## orthorhombic ZrTi2MoSi8 (C222), -2.4% [001] uniaxial strain
rev-vdW-DF2 results
density of states within about 0.4 eV of the Fermi level: 0.357 states/eV per atom

## orthorhombic TiSiGe (Pnma), with the lattice vectors of TiNiGe
DFT (PBE) results
density of states within about 0.4 eV of the Fermi level: 0.421 states/eV per atom

## eta-Fe5Si3, -2.4% equibiaxial strain in (0001)
DFT (PBEsol) results
density of states within about 0.4 eV of the Fermi level: 0.886 states/eV per atom
spin polarisation near the Fermi level: -26.04 %
largest spin moment on one atom: 1.558 μB
energy relative to the unstrained cell: 18.63 meV/atom
mean in-plane stress, positive in tension: -11.62 GPa
observed: unstrained Fe5Si3 (Mn5Si3 type, P63/mcm): ordered moment 1.55 μB (for Fe, other of two inequivalent Fe sites)

## monoclinic Ta3WC4 (C2/c), +0.8% [100] uniaxial strain
DFT (PBEsol) results
density of states within about 0.4 eV of the Fermi level: 0.320 states/eV per atom

## rhombohedral Y3Pd4 (R-3), +3% [0001] uniaxial strain
r2SCAN meta-GGA results
density of states within about 0.4 eV of the Fermi level: 0.497 states/eV per atom
energy relative to the unstrained cell: 5.130 meV/atom
uniaxial stress, positive in tension: 2.622 GPa

## MnZn5O6 (Cm)
r2SCAN meta-GGA results
remark: not the ground state
density of states within about 0.4 eV of the Fermi level: 0.029 states/eV per atom
spin polarisation near the Fermi level: 70.11 %
largest spin moment on one atom: 3.962 μB

## tetragonal Ta3Si5C8 (P-4)
DFT (PBEsol) results
density of states within about 0.4 eV of the Fermi level: 0.368 states/eV per atom

## tetragonal ScMn2AlC (P4/mmm), AFM, alternating (001) planes
DFT (PBEsol) results
density of states within about 0.4 eV of the Fermi level: 0.700 states/eV per atom
largest spin moment on one atom: 1.442 μB
energy relative to the ferromagnetic start: -14.14 meV per Mn atom

## delta-molybdenum mononitride (P6_3mc), +1.5% equibiaxial strain in (0001)
DFT (PBE) results
density of states within about 0.4 eV of the Fermi level: 0.395 states/eV per atom
energy relative to the unstrained cell: 7.735 meV/atom
mean in-plane stress, positive in tension: 8.324 GPa

## Pb2Si4C3Ge3 (P3m1)
rev-vdW-DF2 results
density of states within about 0.4 eV of the Fermi level: 0.217 states/eV per atom

## rhombohedral Mo6TlTe8 (R-3)
DFT (PBE) results
density of states within about 0.4 eV of the Fermi level: 0.412 states/eV per atom

## monoclinic Hf2CN (Pm)
optB86b-vdW results
density of states within about 0.4 eV of the Fermi level: 0.221 states/eV per atom